Crystal, Space group, System, Theory, Surface energy per unit area [J m⁻²], observed
Co, Fm-3m, "(110) surface, 7.4 Å film", DFT-PBEsol, 2.86, "Co (Fm-3m): mean surface energy = 2.282 J/m² (high temperature, near melting point)"
beta-tin Si, -, "(001)-oriented surface, 5.3 Å thin film", SCC-DFTB (tight binding), 0.50, "Si (Fd-3m): surface energy = 1.24 J/m² (single crystal, solid-vapour)"